DFT results

amorphous InGaZnO4 (cooled at 270 K/ps), Ga atom (bonded to 4 O; 3.20 Å from the defect) at interstitial H (charge -1; as H on metal; nearest metals Ga at 1.6 Å, Zn at 3.0 Å, In at 3.0 Å, Zn at 3.1 Å and Ga at 3.2 Å) | r²SCAN (remark: such values missed their lab check; a learned potential made the glass; usually not the lowest form at this charge; includes a lasting rearrangement of the glass) | quadrupole coupling C_Q of ⁷¹Ga -19.8 MHz | field-gradient asymmetry η 0.56